First-principles data

According to r²SCAN+SOC, HfMnF6 [Fm-3m, #225] has a magnetic anisotropy constant of -0.058 MJ/m³ and a magnetic anisotropy energy of -0.051 meV per magnetic atom. At the r²SCAN+SOC level, IrBiYO6 [P-31c, #163] shows a magnetic anisotropy constant of 7.82 MJ/m³ and a magnetic anisotropy energy of 6.1 meV per magnetic atom.